First-principles data

Q: What does CCSD(T)//PBE0-D3(BJ) give for the gas-phase reaction ZnMe(OH) → Zn(OH) + Me (remark: the same calculation in ωB97M-V missed its lab check)?
A: The bond dissociation enthalpy (BDE) at 298 K is 328.5 kJ/mol.

Task: estimate the RPBE result for the (N_{Se}–Ta_{W}) defect complex in 2H-WSe2 (P63/mmc) (2H polytype, at the measured lattice, charge -1, Cs symmetry, local vibrational mode: the 3rd highest of 4).
Answer: harmonic vibrational frequency 536 1/cm

Task: estimate the transition-state theory on HSE06-D3(BJ)//r²SCAN+rVV10 result for the reaction HfI4 → HfI3* + I* (opening one of the surface's Si-Si bonds) on Si(100)-(2×1) with two H per dimer, one on each dimer atom (surface cell area 1.18 nm², p = 10 Pa) (remark: r2SCAN+rVV10 missed its lab check on sticking probabilities; a lower path may exist; with estimated vibrations).
Answer: log10 k_fwd (k_fwd in s⁻¹, adsorbed reactant) at 250 °C -9.2

Q: What does hybrid DFT (HSE06) give for the (F_{N}–V_{Ga}) defect complex in wurtzite GaN (charge +2, spin 3/2, about Cs symmetry, nucleus: Ga with 4 N at 1.93 to 1.94 Å, 1.93 Å from the atom with the most spin) (remark: a state with opposed spins is lower; the ground state is unsure)?
A: The CQ(⁶⁹Ga) is 7.70 MHz, the η is 0.83, the net spin within the atom's Voronoi cell is -0.004 electrons, the PAW-sphere s spin population of the atom is -0.006 electrons, the site-projected net spin of p character (PAW sphere) is -0.011 electrons and the d-orbital spin population in the atom's PAW sphere is 0.010 electrons.